crystal, system, theory, remark, "centroid of the O K-edge absorption (over 528 to 548 eV, with 1 eV broadening, calibrated to ZnO's measured peak, mean over the 56 sites where it's bonded to 3 Ga) [eV]", "centroid of the O K-edge absorption (over 528 to 548 eV, with 1 eV broadening, calibrated to ZnO's measured peak, mean over the 5 sites where it's bonded to 4 Ga) [eV]"
amorphous Ga2O3, "random O atom, defect-free", r2SCAN with a full core hole, such values missed their lab check; a learned potential made the glass, 538.96, 538.96